Calculated properties

[rev-vdW-DF2] amorphous SiO2 with 4.1 OH per nm², band of the O-H stretch of hydrogen-bonded OH bonded to Si (the higher in wavenumber of 2 such; one mode per cell) at the reacting site before the step O-H* + O-Hf(OH)3* → (O)2Hf(OH)2* + H2O (earlier: HfCl4 binds at O-H and loses Cl as HCl, then H2O replaces the grafted group's Cl with OH, releasing HCl (three times)), 1.5 nm² cell (remark: one small patch, and a learned potential made the glass): ⟨d⟩ of the stretching bonds = 0.988 Å